formula & space group & case & functional & remark & result \\
\hline
zincblende AlAs & - & Cr_Al center, defect charge -1, spin moment 4 μ_B, concentration 1·10²⁰ cm⁻³, neglecting scattering by free electrons and holes & PBEsol (partly with r2SCAN force constants) + T-matrix and Boltzmann transport & the same calculation in r2SCAN missed its lab check on dopants that give free carriers; the defect's scattering is probably a little low; leaves out scattering by the defect's spin or reorientation; from a small supercell, whose images affect the defect strongly; sensitive to a small gap between the defect's levels & average inverse relaxation time for phonon-defect scattering at 0.5 THz 0.39 ns⁻¹; average inverse relaxation time for phonon-defect scattering at 1 THz 15 ns⁻¹; average inverse relaxation time for phonon-defect scattering at 1.5 THz 190 ns⁻¹; average inverse relaxation time for phonon-defect scattering at 2 THz 140 ns⁻¹; average inverse relaxation time for phonon-defect scattering at 3 THz 71 ns⁻¹; average inverse relaxation time for phonon-defect scattering at 4 THz 60 ns⁻¹ \\
cubic BN & - & Co_B center, neutral defect with 2 unpaired electrons, concentration 1 × 10²⁰ cm⁻³ & PBEsol (partly with r2SCAN force constants) + T-matrix and Boltzmann transport & the same calculation in r2SCAN missed its lab check; leaves out scattering by the defect's spin or reorientation; rough, as its electronic state depends on the k-points; the force constants are rough; sensitive to a small gap between the defect's levels & average inverse relaxation time for phonon-defect scattering at 3 THz 1.1 ns⁻¹; average inverse relaxation time for phonon-defect scattering at 4 THz 6.3 ns⁻¹; average inverse relaxation time for phonon-defect scattering at 6 THz 320 ns⁻¹; average inverse relaxation time for phonon-defect scattering at 8 THz 200 ns⁻¹; average inverse relaxation time for phonon-defect scattering at 12 THz 110 ns⁻¹; average inverse relaxation time for phonon-defect scattering at 16 THz 130 ns⁻¹ \\
zinc-blende InAs & F-43m & W on In's site, charge +1, 2 unpaired electrons, no free-carrier scattering, 1e20 defects/cm³ & HSE06 (partly with r2SCAN force constants) + T-matrix and Boltzmann transport & the same calculation in r2SCAN missed its lab check on dopants that give free carriers; the defect's scattering is probably a little low; leaves out scattering by the defect's spin or reorientation & average inverse relaxation time for phonon-defect scattering at 0.5 THz 0.043 ns⁻¹; average inverse relaxation time for phonon-defect scattering at 1 THz 1.4 ns⁻¹; average inverse relaxation time for phonon-defect scattering at 1.5 THz 13 ns⁻¹; average inverse relaxation time for phonon-defect scattering at 2 THz 28 ns⁻¹ \\
3C-SiC & - & Au_C center, defects of charge +1 at 1 × 10²⁰ cm⁻³, no scattering by free electrons or holes & r2SCAN + T-matrix and Boltzmann transport & this method missed its lab check on dopants that give free carriers; the defect's scattering is probably a little low; rough, as its electronic state depends on the k-points & average inverse relaxation time for phonon-defect scattering at 2 THz 11 ns⁻¹; average inverse relaxation time for phonon-defect scattering at 3 THz 1100 ns⁻¹; average inverse relaxation time for phonon-defect scattering at 4 THz 68 ns⁻¹; average inverse relaxation time for phonon-defect scattering at 6 THz 60 ns⁻¹; average inverse relaxation time for phonon-defect scattering at 8 THz 130 ns⁻¹; average inverse relaxation time for phonon-defect scattering at 12 THz 140 ns⁻¹ \\
C & Fd-3m & interstitial Cu, charge -2, 1 unpaired electron, no free-carrier scattering, 1e20 defects/cm³ & r2SCAN + T-matrix and Boltzmann transport & this method missed its lab check on dopants that give free carriers; leaves out scattering by the defect's spin or reorientation & average inverse relaxation time for phonon-defect scattering at 4 THz 270 ns⁻¹; average inverse relaxation time for phonon-defect scattering at 6 THz 39 ns⁻¹; average inverse relaxation time for phonon-defect scattering at 8 THz 430 ns⁻¹; average inverse relaxation time for phonon-defect scattering at 12 THz 140 ns⁻¹; average inverse relaxation time for phonon-defect scattering at 16 THz 200 ns⁻¹; average inverse relaxation time for phonon-defect scattering at 24 THz 200 ns⁻¹ \\
wurtzite ZnO & - & N_O center, charge 0, 1 unpaired e⁻, defect conc. 1E20/cm³ & PBEsol (partly with r2SCAN force constants) + T-matrix and Boltzmann transport & the same calculation in r2SCAN missed its lab check; leaves out scattering by the defect's spin or reorientation; the change in the bonds probably reaches beyond the atoms calculated; the longest shear waves are probably too slow; sensitive to a small gap between the defect's levels & average inverse relaxation time for phonon-defect scattering at 0.5 THz 0.015 ns⁻¹; average inverse relaxation time for phonon-defect scattering at 1 THz 0.26 ns⁻¹ \\